DFT results

Within r2SCAN, CdFrCl$_3$ (#221) is found to have an ε$_s$ of 9.8.

Within SOGGA11, HgMgS$_2$ (#26) is found to have an ε$_s$ of 12.3.

Mg$_6$CdS$_7$ (#160) was studied in r2SCAN, where its ε$_s$ equals 6.6.

Cd2Pb2SnS5 (R3m) was studied in r2SCAN (remark: doubtful), where its ε$_s$ equals 150.3.